Calculated properties

## rhombohedral Ba2N (R-3m, rhombohedral), under 0.5 GPa
PBE results
DOS within ~0.2 eV of E_F: 0.627 states/eV per atom
average band velocity magnitude at E_F: 2.782 10⁵ m/s
isotropically averaged Drude plasma energy: 2.114 eV
unscreened plasma energy in the basal plane: 2.506 eV
free-carrier plasma energy in the c direction: 0.919 eV
ρ_0λ averaged over transport directions: 32.96 10⁻¹⁶ Ω m²